Calculated properties

We ran r2SCAN+rVV10 on the etch reaction GaF3(s) + C2H6(g) → GaF2(C2H5)(g) + HF(g) of GaF₃ in its bulk form (R-3c) and found that its overall reaction energy per atom removed is 3.52 eV.
We ran r2SCAN+rVV10 on Au_3 on clean Ta-terminated θ-TaN(0001) (prior to any reaction with the substrate) (remark: this method missed its lab check; the program warned about an electronic state; the slab's magnetism may be an artefact) and found that its energy of the heaped or upright form less the flat-lying form is 1.72 eV.
When Hᵢ–V_Si in 4H-SiC (4H polytype, charge 0, spin 3/2, on the hexagonal site of Si, about C3v symmetry, nucleus: C with 1 H at 1.11 Å and 3 Si at 1.87 Å, 3.34 Å from the atom with the most spin) is calculated with r2SCAN on HSE06 geometries (remark: a state with opposed spins is lower; not HSE06's ground state), the net spin on the atom (in its Voronoi cell) is 0.045 electrons.
When Ru interstitial at the 1/3⟨11-20⟩(0001) edge dislocation in Ru (P6₃/mmc, no. 194) (Burgers vector b = 1/3⟨11-20⟩, dislocation line ∥ ⟨1-100⟩, glide plane (0001), defect spacing along the line 9.3 Å) is calculated with RPBE on PBEsol geometries (remark: the same calculation in r2SCAN missed its lab check in other metals; may not be converged with the cell's size), the binding energy to the dislocation (positive if they attract) is 7.41 eV.
We ran HSE06 on an oxygen vacancy close to the interface between amorphous Al₂O₃ and (-201) β-Ga₂O₃ (z = 5.4 Å into a-Al₂O₃ (z = 0 at interface 2), bonding neighbors: 3 Al) (remark: one site in one model; not converged with the cell's size; a lower structure may be missing; this method missed its lab check) and found that its effective correlation energy U (charge +1) is -0.98 eV.
We ran RPBE on N at the Σ9 (114)[1-10] symmetric tilt grain boundary in bcc Mo (one solute atom per 0.84 nm²) (remark: the same calculation in r2SCAN missed its lab check) and found that its segregation energy from an interstitial site in bulk Mo (negative if bound) (most stable site) is -2.02 eV.
We ran ωB97M-V without VV10//ωB97X-D3(BJ) on gaseous SeO2F (name: fluorodioxoselenium) (remark: not checked against measurements) and found that its mean static electronic polarizability is 5.77 Å³.
We ran r2SCAN+rVV10//rev-vdW-DF2 on cyclo[CH2CH2CH2CH2CH2CH2] adsorbed on Si-terminated C54-TiSi2(111) (remark: the same calculation in rev-vdW-DF2 missed its lab check on binding energies) and found that its harmonic free energy of adsorption at 10 Pa (200 °C) is 0.67 eV, its harmonic free energy of adsorption at 10 Pa (300 °C) is 0.89 eV and its harmonic free energy of adsorption at 10 Pa (400 °C) is 1.10 eV.
When the removal of one surface atom as SiCl3(g) on H-terminated Si(100)-(2×1), one H per dimer atom, with 5.1 HCl per nm² adsorbed (in-plane supercell area: 1.18 nm2) is calculated with rev-vdW-DF2//r2SCAN+rVV10 (remark: not checked against measurements; a rebuilt layer, which a real surface needn't reach; an upper bound), the removal energy (at the easiest site found, with any ligands taken from the surface) is 3.14 eV.
We ran r2SCAN+rVV10 on a single Ru adatom on bare NiSi(010), in the setting Pnma, whose b is the shortest axis (remark: the thin slab distorts; the surface is metastable, as it has a lower form) and found that its distance to the nearest Si atom (at its lowest site) is 2.29 Å, its height above the clean surface's outermost atom (at its lowest site) is 0.53 Å, its Bader charge (at its lowest site) is -0.87 e and its magnitude of its Hirshfeld spin moment (at its lowest site) is 0.00 μB.
We ran optB88-vdW//r2SCAN+rVV10 on MoCl5 adsorbed on a full inhibitor layer of butanethiol (bound by BuSH + OH* → C4H9S* + H2O; 5.7 per nm²) on wurtzite CoO(0001) with 5.7 bridging OH per nm² (a model of cobalt's native oxide) (1.40 nm² cell) (remark: not checked against measurements; this method nearly closes the oxide's gap) and found that its molecular adsorption energy (negative if bound) is -0.90 eV.
We ran PBE0-D3(BJ) on r2SCAN+rVV10 geometries on the reaction B-C + H2 → B-H + H-C of one molecule with one B-C bond in amorphous SiBCN (hydrogen content 8 at.%, cell composition Si₂₈B₂₄N₅₄C₈H₁₀) (at one 1.42 Å bond picked for a low product, with the attacked B bonded to 1 N and 1 C, and the leaving C to 1 B and 2 Si at angles of 117° and 125° to the bond) (remark: the glass is a bond-switching model; this glass's gap and easiest reactions may be those of defects; the attacked bond doesn't fully break) and found that its computed gap of the cell at Γ (at the transition state) is 3.62 eV and its computed gap of the cell at Γ (in the product) is 4.53 eV.
When an O atom (bonded to 1 In and 2 Ga; 3.77 Å from the defect) at interstitial H (charge +1; as a hydroxyl; nearest metals Ga at 2.4 Å, Ga at 2.5 Å, In at 2.6 Å, In at 2.9 Å and In at 3.1 Å) in non-crystalline In-Ga oxide of metal composition In:Ga = 1:2 is calculated with LAK on r2SCAN geometries (remark: such values missed their lab check; a learned potential made the glass), the quadrupole coupling C_Q of ¹⁷O is 6.11 MHz.
When 3C-SiC (F-43m) at a substitutional Sb doping level of 4.5×10²⁰/cm³ (0.926% of C sites) (neutral dopants on a regular lattice, r2SCAN cell of the dopant-free crystal, SOC off) is calculated with LAK on r2SCAN geometries (remark: the same calculation in HSE06 missed its lab check), the computed change in the band gap (undoped host with as many electrons in jellium) is -0.015 eV, the optical effective mass (undoped host with as many electrons in jellium) is 0.336 m_e and the unscreened plasma energy (undoped host with as many electrons in jellium) is 1.36 eV.
When a +2 charged peroxide defect (self-trapped holes) in amorphous InGaZnO₄ with a low density of 5.53 g cm⁻³ (in a few-Å radius around an O site at the VB edge, original nearest neighbors Ga 1.83 Å, Zn 1.90 Å, Zn 1.91 Å) is calculated with DD-PBE0 (remark: a learned potential made the glass; not checked against measurements, and a related check on crystals missed; one site in one model), the transition level below conduction band (+2/0) is 2.52 eV and the transition level above valence band (+2/0) is 1.26 eV.
We ran r2SCAN+rVV10//rev-vdW-DF2 on W(CH₃)₄* on Si-terminated t-WSi₂(112) (remark: the same calculation in rev-vdW-DF2 missed its lab check; some starts fell apart, so it may be short-lived) and found that its formation energy (against W(s), CH4(g) and H2(g)) is 3.37 eV.
When the reaction MoF6 → MoF5* + F* at a full inhibitor layer of bis(dimethylamino)dimethylsilane (bound by SiMe2(NMe2)2 + H* → SiC4H12N* + C2H7N; 2.1 per nm²) on OH-terminated amorphous SiO₂ (4.1 OH nm⁻²) (1.45 nm² periodic slab model) is calculated with HSE06-D3(BJ)//r2SCAN+rVV10 (remark: not checked against measurements; its electronic state is in doubt; one patch of a glass that a learned potential made; the slab has a lower form), the activation barrier (from the adsorbed state) is 1.89 eV.
When the reaction CH3CH2CH2* → CH3CHCH2* + H* on Rh(111) is calculated with rev-vdW-DF2, the C-H distance in the transition state (breaking bond) is 1.45 Å, the magnitude of the transition state's imaginary frequency (rigid slab) is 779 cm-1, the net Bader charge on the adsorbate in the transition state is -0.06 e and the zero-point correction to the forward barrier is -0.12 eV.
When the second transition state in the aqueous oxidation of the Si-Ge bond of SiH2(GeH3)-GeH3 (a cluster model of SiGe) by H2O2 with NH3 (3 further explicit waters, etchant at 1 mol/L, its parts already together, multistep oxidation; at this point: Ge-O forms, Si-Ge breaks, O-O breaks and 2 H transfers) is calculated with B3LYP-D4/C-PCM, the Si-Ge distance (bond to the leaving group) is 2.606 Å and the magnitude of the imaginary frequency is 428 cm-1.
We ran r2SCAN on HSE06 geometries on a V_Ga center in β-Ga₂O₃ (charge 0, spin 1/2, on the Ga site with 4 O at a mean 1.84 Å, about C1 symmetry, nucleus: O with 3 Ga at 1.84 to 1.92 Å, 2.56 Å from the atom with the most spin) (remark: this charge is never the stable one; in a test radical the isotropic part was over 25% off the all-electron value) and found that its isotropic ¹⁷O hyperfine coupling a is -6.52 MHz and its axial ¹⁷O hyperfine coupling b (A∥ = a + 2b) is -3.45 MHz.
We ran ωB97M-V//ωB97X-D3(BJ) on the gas-phase dissociation V(NMe2) → V + NMe2 (remark: not checked against measurements; a ground state's spin is unsure) and found that its bond dissociation energy at 0 K is 2.78 eV.
When a Hᵢ center in Nb₂N (P-31m, no. 162) (1 bar H₂ atmosphere, in the absence of compound formation) is calculated with RPBE on rescaled r2SCAN geometries (remark: not checked against measurements), the log10 of the solubility in H atoms per host atom (100 °C) is -5.1, the log10 of the solubility in H atoms per host atom (400 °C) is -4.5 and the log10 of the solubility in H atoms per host atom (800 °C) is -4.2.
When AlCl₄(ads) → AlCl₃(ads) + Cl(ads) on Al-terminated Al₃Ti(110) is calculated with harmonic transition-state theory on RPBE//rev-vdW-DF2, the log10 of the forward rate constant in s⁻¹ (200 °C) is 12.3, the log10 of the forward rate constant in s⁻¹ (300 °C) is 12.3, the log10 of the forward rate constant in s⁻¹ (400 °C) is 12.3 and the log10 of the backward rate constant in s⁻¹ (300 °C, per site at unit coverages) is 7.6.
We ran ωB97M-V//r2SCAN+rVV10 on the reaction OH* + PhPO3H2 → C6H6O3P* + H2O (with further changes of bonds; PhPO3H2 = phenylphosphonic acid) on amorphous HfO2 with 6.7 OH per nm² (1.19 nm² cell) (remark: not checked against measurements; one patch of a glass that a learned potential made; the gaseous product is hardly bound there) and found that its reaction energy (from the separated reactants to the adsorbed products) is -1.96 eV.
When Ni3Si (Pm-3m) ((111) top surface, current in that plane and perpendicular to [10-1], single crystal with fully diffuse surfaces) is calculated with r2SCAN + a Boltzmann size-effect model (remark: not checked against measurements; its bulk resistivity comes from a calculation that missed its lab check), the thin-film resistivity at 295 K (5 nm thick) is 63.6 μΩ cm, the thin-film resistivity at 295 K (10 nm thick) is 49.8 μΩ cm and the thin-film resistivity at 295 K (20 nm thick) is 42.4 μΩ cm.
When fluorite-type PtIn₂ is calculated with PBEsol (remark: not checked against measurements), the ballistic conductance per area (across the (001) plane) is 0.807 ×10¹⁵ S/m², the ballistic conductance per area (across the (110) plane) is 0.772 ×10¹⁵ S/m², the ballistic conductance per area (across the (111) plane) is 0.812 ×10¹⁵ S/m² and the ballistic conductance per area (mean over all planes) is 0.797 ×10¹⁵ S/m².
When a Zn atom (bonded to 4 O and 1 H; to 4 O without the defect; 1.74 Å from the defect) at an O vacancy holding two H (charge 0; as two H on metals; the missing O was bonded to 4 In; nearest metals In at 2.3 Å, In at 2.6 Å, In at 2.6 Å, In at 2.8 Å and Zn at 3.0 Å) in non-crystalline In-Zn oxide of metal composition In:Zn = 1:2 is calculated with HSE06 on r2SCAN geometries (remark: such values missed their lab check; a learned potential made the glass), the quadrupole coupling C_Q of ⁶⁷Zn is -14.0 MHz.
When CoCp2 adsorbed on bare AlN(10-10) (coverage 1.08 per nm², intact) is calculated with r2SCAN+rVV10 (remark: not checked against measurements; partly dissociated, with a bond stretched by over 18%; a dense layer's value rather than a lone molecule's; at best metastable, as a reacted form is lower in r2SCAN+rVV10), the adsorption energy (negative if bound) is -1.78 eV.
When a Zn atom (bonded to 3 O; 3.44 Å from the defect) at interstitial H (charge -1; as H on metal; nearest metals In at 1.8 Å, In at 2.1 Å, Ga at 3.3 Å, Zn at 3.4 Å and In at 3.6 Å) in amorphous 2:2:1 indium-gallium-zinc oxide is calculated with HSE06 on r2SCAN geometries (remark: such values missed their lab check; a learned potential made the glass; usually not the lowest form at this charge), the quadrupole coupling C_Q of ⁶⁷Zn is 38.8 MHz.
We ran B2GP-PLYP-D3(BJ)//ωB97X-D3(BJ) on the gas-phase ion-pair formation e⁻ + GaH2(OEt) → GaH(OEt)⁺ + H⁻ + e⁻ (remark: not checked against measurements) and found that its thermochemical threshold energy at 0 K is 9.65 eV.
When a free-standing 2.87 nm thick (100) film of NiSi2 (Fm-3m) (21 atomic layers, both faces Si-terminated) is calculated with PBEsol on rescaled r2SCAN geometries (remark: this method missed its lab check on elements' work functions), the work function is 4.78 eV.
We ran optB86b-vdW on an antiparallel bilayer of WSi2N4 in AbBcBbA CbBaBbC stacking (stacking sequence read from the bottom up, capital letters denote anions) (remark: not checked against measurements; sensitive to the choice of valence shells) and found that its energy relative to AbBcBbA BaAcAaB stacking is 38.99 meV per unit cell and its interlayer spacing between the facing atomic planes is 3.115 Å.